Calculated properties

Crystal & Symmetry & System & Method & Remark & Result & measured \\
\hline
orthorhombic MgSiN2 & Pna21 & (100) face, 13.3 Å film & HSE06@PBE & - & theoretical energy band gap 3.48 eV & bulk MgSiN2 (Pna21): band gap = 5.6 eV (X-ray emission and absorption) \\
AlGa3In2N6 & Cm & neutral nitrogen self-interstitial, 24-atom cell, from the pure elements & DFT-PBEsol & - & defect formation enthalpy ΔH_f 3.65 eV & - \\
CdMg2Ca2O5 & Immm & - & MACE-MPA-0 (machine-learned potential) & - & B_0 123 GPa & - \\
IrPtSi2 & Pmn21 & (100) surface, 5.3 Å film & DFT-PBEsol & - & work function 4.93 eV & - \\
Al2B3N5 & C2 & neutral N vacancy (site 1 of 3), 30-atom cell, from the pure elements & DFT-PBEsol & - & defect formation enthalpy ΔH_f 5.27 eV & - \\
AgKO2 & Cmcm & substitutional strontium impurity at the potassium site, 25% Sr & DFT-HSE06 & doubtful & theoretical largest gap near E_F 1.220 eV & - \\
Si4Ge3Sn & P3m1 & neutral silicon vacancy (next to 4 Si), 32-atom cell & DFT-PBE & - & average displacement of first-nearest-neighbor atoms away from the defect site -0.029 Å; maximum atomic displacement in the host lattice 0.433 Å & - \\
FeTeS & Pmn21 & - & DFT-r2SCAN & doubtful & average electron effective mass 0.49 m_0 & - \\
Pt & Fm-3m & (001) face, 7.9 Å film & EAM (force field) & - & surface energy σ 2.18 J/m^2 & Pt (Fm-3m): mean surface energy = 2.28 J/m² (at the melting point) \\
Al2GaIn2N5 & R3m & substitutional germanium impurity at the indium site (site 2 of 2), 1 in 6 & DFT-PBEsol & - & substitutional energy -0.17 eV & - \\
Sn2Cu2La & P4/nmm & - & LAK & - & density of states N(E) averaged over approximately E_F ± 0.4 eV 0.331 states/eV per atom & - \\
HfZrO4 & P-4m2 & neutral Zr vacancy, 24-atom cell & DFT (LDA) & - & theoretical largest gap near E_F 3.284 eV; theoretical gap between the highest occupied and lowest unoccupied levels 0.000 eV & - \\